Simulation summary

With DFT-PBEsol, we obtain for the (10-10) Pb6Se5Te surface (space group P-3m1) (7.5 Å film) a surface energy of 0.4 J/m². With PET-MAD-S 1.6 (machine-learned potential), we obtain for the (010) Mg6InGa5 surface (space group C2/m) (6.4 Å film) (remark: doubtful) a surface energy of 0.7 J/m². Calculations on the (10-10) Pd2AgSn2 surface (space group P-3m1) (11.8 Å film) with PET-OMat-S (machine-learned potential) yield a surface energy of 1.0 J/m². With DFT-r2SCAN, we obtain for the (010) FeCo5 surface (space group Cmmm) (5.3 Å film) a surface energy of 2.6 J/m². Calculations on the (111) L12 TaRh3 surface (11.1 Å film) with DFT-PBEsol yield a surface energy of 2.8 J/m². Calculations on the (100) LaPd2GaGe surface (space group P4/nmm) (6.5 Å film) with DFT-HSE06 (remark: doubtful: it includes the strain energy of another functional's geometry) yield a surface energy of 1.2 J/m². With r²SCAN+SOC, we obtain for the (010) surface of La2PtGa (space group P21/m) (10.8 Å film) (remark: doubtful: it includes the strain energy of another functional's geometry) a surface energy of 1.0 J/m². With r²SCAN-L, we obtain for the (10-10) Au5Cu surface (space group P-62m) (17.0 Å film) (remark: doubtful: it includes the strain energy of another functional's geometry) a surface energy of 0.9 J/m². Calculations on the (11-20) Co4Pt2Cu surface (space group R-3m) (6.5 Å film) with EAM (force field) yield a surface energy of 2.4 J/m². Calculations on the (110) Sc3Pd2 surface (space group P4/mmm) (9.2 Å film) with DFT-r2SCAN yield a surface energy of 1.2 J/m². With DFT-PBEsol, we obtain for the (11-20) CsYCdBr6 surface (space group P312) (10.7 Å film) a surface energy of 0.2 J/m². With MACE-MPA-0 (machine-learned potential), we obtain for the (110) surface of Ti3Rh2Pd (space group P4/mmm) (8.2 Å film) a surface energy of 1.8 J/m². Calculations on the (100) ordered CdS0.4Se0.6 surface (space group I-4m2) (8.5 Å film) with DFT-PBEsol yield a surface energy of 0.4 J/m². Calculations on the (010) PtNi2 surface (space group C2/m) (7.3 Å film) with PET-OMat-S (machine-learned potential) yield a surface energy of 2.2 J/m². Calculations on the (100) surface of SrGaAlSe4 (space group P4/nbm) (3.8 Å film) with PET-OMat-S (machine-learned potential) yield a surface energy of 0.2 J/m². With MACE-MPA-0 (machine-learned potential), we obtain for the (100) NiAg2Zn5 surface (space group I4/mmm) (8.0 Å film) a surface energy of 0.9 J/m².